When an O atom (bonded to 2 In and 2 Zn; 3.54 Å from the defect) at an O vacancy holding one H (charge -1; as H on metal; the missing O was bonded to 1 In, 1 Ga and 1 Zn; nearest metals In at 1.7 Å, Zn at 1.8 Å, Ga at 2.3 Å, In at 3.7 Å and In at 4.2 Å) in amorphous InGaZnO4 of low density (4.75 g/cm³) is calculated with LAK on r2SCAN geometries (remark: such values missed their lab check; a learned potential made the glass; metals trap two of the electrons, and in HSE06 such forms are almost never as stable as charge +1; the sign means little, as η is near 1), the C_Q(¹⁷O) is 1.77 MHz.